Simulation summary

r2SCAN meta-GGA run on Ca2Pd3Ge4Si (P-4m2) finished: ħω_p (intraband, unscreened) = 4.38 eV, lowest bare plasma energy over all polarisations = 3.03 eV, lowest volume plasmon energy Ep = 14.46 eV, Q_LSP (−ε′/ε″) at 633 nm = 0.17, solar energy absorption of an opaque layer = 42 %, daylight transmittance of a 10 nm film = 33 %
r2SCAN meta-GGA run on LaMgCu (C2/m) finished: ħω_p (intraband, unscreened) = 3.29 eV, lowest bare plasma energy over all polarisations = 2.41 eV, lowest volume plasmon energy Ep = 11.19 eV, Q_LSP (−ε′/ε″) at 633 nm = 0.35, solar energy absorption of an opaque layer = 38 %, daylight transmittance of a 10 nm film = 29 %
r2SCAN meta-GGA run on TiPt8Zn2 (C2/m) finished: ħω_p (intraband, unscreened) = 3.07 eV, lowest bare plasma energy over all polarisations = 3.00 eV, Q_LSP (−ε′/ε″) at 633 nm = 0.04, solar energy absorption of an opaque layer = 35 %, daylight transmittance of a 10 nm film = 13 %, hyperbolic bandwidth = 0.00 eV
r2SCAN meta-GGA run on SrMgCu2 (Pmmn) finished: ħω_p (intraband, unscreened) = 5.30 eV, lowest bare plasma energy over all polarisations = 3.29 eV, lowest volume plasmon energy Ep = 9.31 eV, Q_LSP (−ε′/ε″) at 633 nm = 1.5, solar energy absorption of an opaque layer = 27 %, daylight transmittance of a 10 nm film = 46 %
r2SCAN meta-GGA run on NbFeRuZn (I-4m2) finished: ħω_p (intraband, unscreened) = 2.61 eV, lowest bare plasma energy over all polarisations = 2.52 eV, lowest volume plasmon energy Ep = 15.48 eV, solar energy absorption of an opaque layer = 41 %, daylight transmittance of a 10 nm film = 19 %, hyperbolic bandwidth = 0.00 eV
r2SCAN meta-GGA run on Ba2Pt6AlGe (C2/m) finished: ħω_p (intraband, unscreened) = 2.89 eV, lowest bare plasma energy over all polarisations = 2.06 eV, lowest volume plasmon energy Ep = 11.55 eV, solar energy absorption of an opaque layer = 47 %, daylight transmittance of a 10 nm film = 23 %, hyperbolic bandwidth = 0.00 eV
r2SCAN+rVV10 run on BaSrCuTe3 (Cmcm) finished: ħω_p (intraband, unscreened) = 1.71 eV, lowest bare plasma energy over all polarisations = 0.91 eV, lowest volume plasmon energy Ep = 12.43 eV, solar energy absorption of an opaque layer = 73 %, daylight transmittance of a 10 nm film = 88 %, hyperbolic bandwidth = 0.00 eV
r2SCAN meta-GGA run on Sc2TiNi9 (P4/mmm) finished: ħω_p (intraband, unscreened) = 3.36 eV, lowest volume plasmon energy Ep = 10.96 eV, solar energy absorption of an opaque layer = 40 %, daylight transmittance of a 10 nm film = 12 %, hyperbolic bandwidth = 0.00 eV, ⟨ε2^inter⟩ (800–2500 nm) = 25
r2SCAN meta-GGA run on Ag8Te (I4/mmm) finished: ħω_p (intraband, unscreened) = 4.77 eV, Q_LSP (−ε′/ε″) at 633 nm = 0.85, solar energy absorption of an opaque layer = 34 %, daylight transmittance of a 10 nm film = 33 %, hyperbolic bandwidth = 0.00 eV, ⟨ε2^inter⟩ (800–2500 nm) = 40
r2SCAN meta-GGA run on ordered W0.5Mo0.5Ru3 (P-6m2) finished: ħω_p (intraband, unscreened) = 5.83 eV, lowest bare plasma energy over all polarisations = 5.09 eV, lowest volume plasmon energy Ep = 11.06 eV, solar energy absorption of an opaque layer = 32 %, daylight transmittance of a 10 nm film = 9 %, hyperbolic bandwidth = 0.00 eV
r2SCAN meta-GGA run on La4Cu3O4S4 (I-42m) finished: ħω_p (intraband, unscreened) = 1.58 eV, lowest bare plasma energy over all polarisations = 0.86 eV, lowest volume plasmon energy Ep = 0.78 eV, above-plasmon transparency window width = 0.92 eV, solar energy absorption of an opaque layer = 80 %, daylight transmittance of a 10 nm film = 87 %
r2SCAN meta-GGA run on ordered Zr0.25Ti0.75Pd3 (P4/mmm) finished: ħω_p (intraband, unscreened) = 2.31 eV, lowest bare plasma energy over all polarisations = 1.95 eV, lowest volume plasmon energy Ep = 9.22 eV, solar energy absorption of an opaque layer = 39 %, daylight transmittance of a 10 nm film = 10 %, hyperbolic bandwidth = 0.00 eV
r2SCAN meta-GGA run on Pt7SnGe2 (I4/mmm) finished: ħω_p (intraband, unscreened) = 4.41 eV, lowest bare plasma energy over all polarisations = 4.27 eV, lowest volume plasmon energy Ep = 17.18 eV, Q_LSP (−ε′/ε″) at 633 nm = 0.03, solar energy absorption of an opaque layer = 41 %, daylight transmittance of a 10 nm film = 19 %
r2SCAN meta-GGA run on TaNiIrPt (I-4m2) finished: ħω_p (intraband, unscreened) = 4.69 eV, lowest bare plasma energy over all polarisations = 4.27 eV, lowest volume plasmon energy Ep = 15.72 eV, solar energy absorption of an opaque layer = 44 %, daylight transmittance of a 10 nm film = 20 %, hyperbolic bandwidth = 0.00 eV
r2SCAN meta-GGA run on CeTiGe (I4/mmm) finished: ħω_p (intraband, unscreened) = 1.68 eV, lowest bare plasma energy over all polarisations = 1.07 eV, lowest volume plasmon energy Ep = 14.56 eV, solar energy absorption of an opaque layer = 52 %, daylight transmittance of a 10 nm film = 29 %, hyperbolic bandwidth = 0.00 eV
r2SCAN meta-GGA run on La2AgZn5 (Cmcm) finished: ħω_p (intraband, unscreened) = 3.15 eV, lowest bare plasma energy over all polarisations = 2.22 eV, lowest volume plasmon energy Ep = 12.03 eV, Q_LSP (−ε′/ε″) at 633 nm = 0.40, solar energy absorption of an opaque layer = 35 %, daylight transmittance of a 10 nm film = 27 %
r2SCAN meta-GGA run on VCo3 (Pm-3m) finished: ħω_p (intraband, unscreened) = 4.27 eV, lowest volume plasmon energy Ep = 12.31 eV, Q_LSP (−ε′/ε″) at 633 nm = 0.03, solar energy absorption of an opaque layer = 34 %, daylight transmittance of a 10 nm film = 10 %, ⟨ε2^inter⟩ (800–2500 nm) = 51
r2SCAN meta-GGA run on SrMnRuGe2 (I-4m2) finished: ħω_p (intraband, unscreened) = 3.52 eV, lowest bare plasma energy over all polarisations = 3.10 eV, lowest volume plasmon energy Ep = 15.48 eV, solar energy absorption of an opaque layer = 52 %, daylight transmittance of a 10 nm film = 29 %, hyperbolic bandwidth = 0.00 eV
r2SCAN meta-GGA run on BaIn4 (C2/m) finished: ħω_p (intraband, unscreened) = 3.64 eV, lowest bare plasma energy over all polarisations = 2.66 eV, lowest volume plasmon energy Ep = 10.66 eV, Q_LSP (−ε′/ε″) at 633 nm = 0.14, solar energy absorption of an opaque layer = 35 %, daylight transmittance of a 10 nm film = 17 %
r2SCAN meta-GGA run on CuAu6In (Amm2) finished: ħω_p (intraband, unscreened) = 7.35 eV, lowest bare plasma energy over all polarisations = 7.15 eV, Q_LSP (−ε′/ε″) at 633 nm = 1.5, solar energy absorption of an opaque layer = 21 %, daylight transmittance of a 10 nm film = 40 %, hyperbolic bandwidth = 0.00 eV
r2SCAN meta-GGA run on ordered Ba0.2Sr0.8Zn (P4/mmm) finished: ħω_p (intraband, unscreened) = 4.44 eV, lowest bare plasma energy over all polarisations = 3.88 eV, lowest volume plasmon energy Ep = 9.21 eV, Q_LSP (−ε′/ε″) at 633 nm = 0.61, solar energy absorption of an opaque layer = 32 %, daylight transmittance of a 10 nm film = 39 %
r2SCAN meta-GGA run on LaRuGa4 (Pmma) finished: ħω_p (intraband, unscreened) = 3.52 eV, lowest bare plasma energy over all polarisations = 3.14 eV, lowest volume plasmon energy Ep = 14.10 eV, solar energy absorption of an opaque layer = 46 %, daylight transmittance of a 10 nm film = 19 %, hyperbolic bandwidth = 0.00 eV
r2SCAN meta-GGA run on La2AuGa7 (P-4m2) finished: ħω_p (intraband, unscreened) = 2.98 eV, lowest bare plasma energy over all polarisations = 1.68 eV, lowest volume plasmon energy Ep = 13.32 eV, Q_LSP (−ε′/ε″) at 633 nm = 0.13, solar energy absorption of an opaque layer = 35 %, daylight transmittance of a 10 nm film = 16 %
r2SCAN meta-GGA run on Mg4Ru5P2 (Pbam) finished: ħω_p (intraband, unscreened) = 3.69 eV, lowest bare plasma energy over all polarisations = 2.30 eV, lowest volume plasmon energy Ep = 20.28 eV, solar energy absorption of an opaque layer = 50 %, daylight transmittance of a 10 nm film = 32 %, hyperbolic bandwidth = 0.00 eV